Calculated properties

formula & system & functional & remark & combined Bader charge at the saddle point of the atoms originally in the gas phase [e] & total Bader charge Q of the gas-derived atoms in the adsorbed-product structure [e] \\
\hline
α-quartz SiO2(0001) with 9.7 F per nm² & etch step (*O)2SiF2 + HF(g) → (*O)SiF3 + *OH (HF breaking the Si-O back bond), 1.44 nm² cell & r2SCAN+rVV10 & charges from the smooth valence density & -0.09 & -0.14 \\